{"compound": "silicon carbide", "space_group": "P6₃mc", "system": "C_Si at an a-type edge threading dislocation, 4H polytype, Burgers vector 1/3⟨11-20⟩, line along [0001], glide plane (1-100), lowest core structure found, one defect per 10.1 Å of line", "method": "r2SCAN meta-GGA", "C nearest-neighbour distance at the dislocation core (q = 0) [angstrom]": 1.38, "Loewdin partial charge of the carbon atom at the dislocation core, for overall defect charge 0 [e]": 0.08, "core-centre distance of the minimum-energy site, charge 0 [angstrom]": 2.5, "percentage excess in Voronoi volume, in the pristine core, at its preferred site in charge state 0 [%]": 14.7}
{"compound": "added carbon atom in amorphous Ta₅₀Si₂₀N₃₀", "system": "in one cell, at the most stable site, with nearby atoms Ta 2.16, Ta 2.19, Ta 2.21, Ta 2.21, Ta 2.26, Ta 2.76 Å away, without zero-point energy", "method": "PBEsol on rescaled r2SCAN geometries", "remark": "not checked against measurements; a cell of the glass isn't fully settled; a most stable site has a host atom moved to another place, and a lower one may have been missed; a learned potential made the glass", "E_s at the most stable site per atom (diamond reference) [eV]": -0.38}
{"compound": "ionization of [Ru(C₂O₄)(H₂O)₄] in water to its conjugate base [Ru(C₂O₄)(OH)(H₂O)₃]⁻ and H⁺", "system": "ligand, in any protonation state: oxalate", "method": "PBE0-D3(BJ)/SMD//B3LYP-D4 with 12 explicit outer waters", "remark": "the same calculation in ωB97M-V/SMD missed its lab check; the method's mean absolute error on like measurements is 2.2 log units", "−log₁₀ K_a (T = 25 °C)": 8.4}
{"compound": "reaction TiCp2* → Ti(cyclo[CCHCHCHCH])(Cp)* + H* on Si-terminated TiSi(210) (axes b < c < a)", "method": "RPBE//rev-vdW-DF2", "remark": "the surface itself rearranges", "reaction barrier measured from the adsorbed reactant [eV]": 0.35}